## a-SiO<sub>2</sub> (4.1 OH/nm²), tris(cyclopentadienyl)lanthanum adsorbed, 1.45 nm² periodic slab model
transition-state theory on r²SCAN+rVV10 results
remark: not checked against measurements; one patch of a glass that a learned potential made; the slab has a lower form
E<sub>a</sub>(molecular desorption, 250 °C) in the Arrhenius rate law: 1.39 eV
log10 A (s⁻¹), molecular desorption, 250 °C: 18.0
common logarithm of k<sub>des</sub> in s⁻¹ for the molecularly adsorbed species leaving intact at 150 °C: 1.3
common logarithm of k<sub>des</sub> in s⁻¹ for the molecularly adsorbed species leaving intact at 250 °C: 4.5
common logarithm of k<sub>des</sub> in s⁻¹ for the molecularly adsorbed species leaving intact at 350 °C: 6.7
common logarithm of k<sub>des</sub> in s⁻¹ for the molecularly adsorbed species leaving intact at 450 °C: 8.2